## vanadium(III) oxybromide (VOBr), 2D form
PBE results
lattice parameter a: 3.435 Å
lattice parameter b: 3.803 Å
mean nearest-neighbour (NN) spacing: 2.150 Å
separation of the outermost nuclei along the surface normal: 5.429 Å
avg. distance from V to its 4 NNs: 2.043 Å

## ZrMoTe4 [P2_1/m]
LDA results
N(E) within ~0.4 eV of EF: 0.437 states/eV per atom

## Ga5AlP6 [P3m1], point defect Sn_Ga (site 3 of 5), Sn doping level: 20%
PBE results
lattice parameter a: 3.917 Å
lattice parameter c: 20.03 Å
average bond length at the dopant site (4 nearest neighbors): 2.672 Å
volume change per atom: 6.342 %

## TiW2 [Cmmm], (010) surface, 20.2 Å film
rev-vdW-DF2 results
N(E) within ~0.2 eV of EF: 1.016 states/eV per atom

## rock-salt CaO [Fm-3m], (001) surface, 11.9 Å film
PBEsol results
electron affinity χ: 1.06 eV
lab value: CaO (Fm-3m): electron affinity 1 eV

## GaAlAsSb [P3m1]
MACE-MPA-0 (machine-learned potential) results
remark: without LO-TO splitting
highest optical phonon frequency at Γ: 303 1/cm

## TiSeTe [R3m], 2D form, layer count 1
LDA results
remark: doubtful
ionisation energy: 5.55 eV

## wurtzite zinc(II) selenide, point defect Zn_i[0], 36-atom supercell
PBE+D4 results
calculated maximum gap around the Fermi energy: 0.388 eV
calculated electronic gap between occupied and empty levels: 0.000 eV
lab value: undoped ZnSe (wurtzite, P63mc): band gap 2.8 eV

## SnGeSi6O16 [C2]
PBEsol results
calculated maximum gap around the Fermi energy: 3.951 eV
calculated electronic gap between occupied and empty levels: 3.951 eV

## Ti2TaNbV2N6 [C2]
rSCAN results
N(E) within ~0.4 eV of EF: 0.533 states/eV per atom

## (010) ordered GaAs0.5P0.5 surface [Cm], slab thickness = 11.7 Å
PBE results
electron affinity χ: 3.91 eV

## (001) B1 lead(II) selenide surface, slab thickness = 12.2 Å
LDA results
calculated direct band gap: 0.822 eV
lab value: bulk PbSe (rocksalt, Fm-3m): smallest direct gap 0.29 eV (300 K, direct)

## WHfS4 [P-6m2], P substituting for S (next to 3 Hf), 25% P
PBE+D3(BJ) results
N(E) within ~0.4 eV of EF: 0.257 states/eV per atom

## (100) CeAgSb2 surface [P4/nmm], slab thickness = 8.7 Å
PBEsol results
surface energy γ: 1.09 J m⁻²

## ZrGeO4 [Cmmm], (100) surface, 13.1 Å film
SCAN results
electron affinity χ: 6.59 eV

## (010) FeB-type YNi surface, slab thickness = 6.1 Å
PBEsol results
N(E) within ~0.2 eV of EF: 0.657 states/eV per atom

## iridium dioxide (IrO2) [P4_2/mnm], (100) surface, slab thickness = 11.3 Å
PBE results
N(E) within ~0.2 eV of EF: 0.818 states/eV per atom

## (110) ordered In0.5Ga0.5 surface [Pm-3m], slab thickness = 7.5 Å
PBE results
vacuum work function: 4.01 eV

## Hf2TiCN2 [Imm2]
r2SCAN results
N(E) within ~0.4 eV of EF: 0.296 states/eV per atom

## (100) tetragonal strontium magnesium tungstate surface, slab thickness = 11.1 Å
LDA results
electron affinity χ: 3.71 eV

## rutile SnO2 [P42/mnm], (001) surface, 6.4 Å film
PBEsol results
surface energy γ: 1.83 J m⁻²

## Ga2AsN [Cm], (010) surface, 5.3 Å film
HSE06@PBE results
ionisation energy: 5.92 eV

## YTiGe [P4/nmm], (100) surface, 8.0 Å film
PBEsol results
N(E) within ~0.2 eV of EF: 1.304 states/eV per atom

## ordered MoS0.25Se1.75 [Pm], point defect H_i[0], 24-atom supercell, elemental reference states
LDA results
remark: doubtful: it includes the strain energy of another functional's geometry
defect formation enthalpy ΔHf: 0.83 eV

## Pt2Si3 [P6_3/mmc]
PBEsol results
cell volume per atom: 15.8 Å^3/atom

## In4TeSeS2 [Pm], sheet, 1 layer
r2SCAN+D3(BJ) results
energy of cleavage: 0.24 J m⁻²

## ordered AlSe0.75S0.25 [P3m1]
r2SCAN+D3(BJ) results
lattice parameter a: 7.393 Å
lattice parameter c: 16.28 Å

## Ti7CrCN3 [C2]
GFN1-xTB (tight binding) results
polycrystalline shear modulus in the Voigt-Reuss-Hill approximation: 83.53 GPa
polycrystalline Young's modulus (Hill): 221.2 GPa
maximum zone-centre vibrational frequency of the computational cell: 561.0 1/cm
VRH Poisson's ratio: 0.324
vL (polycrystal): 7.686 km/s
transverse wave speed cT in a polycrystalline solid: 3.922 km/s

## (110) CsCl-type ScAg surface, slab thickness = 7.3 Å
PBEsol results
vacuum work function: 3.63 eV

## ordered MoS1.5Se0.5 [C2/m], 2D form, layer count 1
PBE+D3(BJ) results
remark: doubtful
ionisation energy: 5.50 eV

## 2H-tungsten diselenide, point defect Bi_W, 1/8 substitution
PBE+D3(BJ) results
remark: doubtful
total magnetization of the cell: 0.222 Bohr magnetons
highest spin moment of any atom: 0.035 Bohr magnetons

## LaIrSi3 [I4mm], point defect Al_Si (5-fold site), Al doping level: 3.7%
r2SCAN results
lattice parameter a: 4.291 Å
lattice parameter c: 9.898 Å
average bond length at the dopant site (5 nearest neighbors): 2.633 Å
volume change per atom: 0.393 %